compound, symmetry, system, method, remark, result
ordered InP0.4As0.4Sb0.2, "Cm, No. 8", "(010)-oriented surface, 4.3 Å film", r2SCAN+SOC, doubtful: it includes the strain energy of another functional's geometry, surface energy 0.47 J/m²
ordered HgSe0.5Te0.5, "P-4m2, No. 115", "(100)-oriented surface, 6.7 Å film", PBEsol, -, computed smallest direct gap 0.543 eV
PPdSc, "Pnma, No. 62", -, r2SCAN+SOC, doubtful: it includes the strain energy of another functional's geometry, formation energy -1.35 eV per atom
AgAl3Ni2, "P3m1, No. 156", -, EAM (force field), doubtful: it relaxed to a cell whose proportions differ from the given one's by over 8%; without LO-TO splitting, highest zone-center phonon frequency 295 cm⁻¹
B2Pt5, "C2/c, No. 15", "(110)-oriented surface, 9.0 Å film", r2SCAN+SOC, -, work function 5.14 eV
BiIn2P, "I-42d, No. 122", "(110)-oriented surface, 6.7 Å film", HSE06, doubtful: it includes the strain energy of another functional's geometry, surface energy 0.46 J/m²
BeZnS2, Cm, -, HISS, -, computed smallest direct gap 4.916 eV; hole mass (harmonic mean over directions) 0.484 m_e
AsNbO4, "P-1, No. 2", "substitutional nickel on the arsenic site (Ni_As), 1 in 6", r2SCAN, doubtful: it includes the strain energy of another functional's geometry, substitution energy 2.63 eV
β-Nb2C, P-31m, "Zr substituting for Nb, 1 in 18", LDA, doubtful: it includes the strain energy of another functional's geometry, substitution energy 0.14 eV
CoRh2Sn, "I4/mmm, No. 139", "(100)-oriented surface, 8.0 Å film", MS1, -, density of states within about 0.2 eV of the Fermi level 0.679 states/eV per atom; spin polarisation near the Fermi level -14.18 %; largest spin moment on one atom 2.048 μB
CdZnSiO4, Cm, "Sb substituting for Zn (3-fold site), 1 in 4", HSE06, -, computed widest gap near the Fermi level 2.044 eV; computed gap between filled and empty levels 0.000 eV
C2Mo2Ta, "P4/mbm, No. 127", -, rSCAN, -, density of states within about 0.4 eV of the Fermi level 0.556 states/eV per atom
AgAlO2, -, "(100)-oriented slab, about 11 Å thick, with Au for the outermost Ag", PBEsol, -, computed smallest direct gap 1.853 eV
GeV6W, "Pm-3, No. 200", "substitutional zirconium on the tungsten site (Zr_W), 1 in 4", HISS, -, density of states within about 0.4 eV of the Fermi level 0.489 states/eV per atom
L12 CrPt3, "Pm-3m, No. 221", "substitutional iridium on the chromium site (Ir_Cr), 1 in 8", r2SCAN, doubtful, density of states within about 0.4 eV of the Fermi level 1.182 states/eV per atom; spin polarisation near the Fermi level 37.45 %; net spin moment of the cell 20.2 μB; largest spin moment on one atom 3.296 μB
PtSr2Zn, "Amm2, No. 38", -, BLYP, -, density of states within about 0.4 eV of the Fermi level 0.536 states/eV per atom
K2Mo2O7, P-1, "N substituting for O (site 3 of 7), 1 in 28", r2SCAN, -, net spin moment of the cell 1 μB; largest spin moment on one atom 0.637 μB
I3IrTe6, "R-3c, No. 167", -, TPSSh, -, computed widest gap near the Fermi level 1.486 eV; computed gap between filled and empty levels 1.486 eV
ordered In0.6Ga0.4P0.4Sb0.6, "R3m, No. 160", -, HSE06, -, computed band gap 0.00 eV
HfGe, Fm-3m, "Al substituting for Ge, 1 in 16", r2SCAN, -, substitution energy 1.77 eV
MoSn3S4Te4, Cm, -, r2SCAN, -, lattice constant a 13.38 Å; lattice constant b 8.104 Å; lattice constant c 7.841 Å
GeO6Pd2, "C2/m, No. 12", "2D sheet, 3 layers", HSE06+D3(BJ), -, ionization potential 9.26 eV
Sc2C, P-3m1, -, rev-vdW-DF2, -, density of states within about 0.4 eV of the Fermi level 0.849 states/eV per atom
AgK4Li3S8Ti2, "P1, No. 1", -, HSE06, -, median energy of the optical transitions 6.464 eV
Cl6Mn2Pb, "P-31m, No. 162", "(11-20)-oriented surface, 6.4 Å film", r2SCAN, -, net magnetic moment 1.11 μB per atom
V3Mo2Pd, P4/mmm, "(110) surface, 8.7 Å film", SOGGA, -, work function 4.65 eV
WVS4, P-3m1, "Sc substituting for V, 1 in 6", MS-PBEl, -, density of states within about 0.4 eV of the Fermi level 0.171 states/eV per atom; spin polarisation near the Fermi level 15.22 %; net spin moment of the cell 4.137 μB; largest spin moment on one atom 1.015 μB
F6HfK2, "P-62m, No. 189", -, PBEsol, -, formation energy -3.38 eV per atom
Sb2TaTi5, "P-4m2, No. 115", -, PBEsol, -, density of states within about 0.4 eV of the Fermi level 1.362 states/eV per atom
O2S2SnSr2, "C2/m, No. 12", -, TASK, -, computed smallest direct gap 3.675 eV
CuSbYb, "Cmc21, No. 36", "substitutional bismuth on the antimony site (Bi_Sb), 1 in 8", r2SCAN, doubtful: it includes the strain energy of another functional's geometry, substitution energy 0.50 eV
AlY3, "Pm-3m, No. 221", -, PBEsol, -, density of states within about 0.2 eV of the Fermi level 1.193 states/eV per atom; mean Fermi velocity 3.031 10⁵ m/s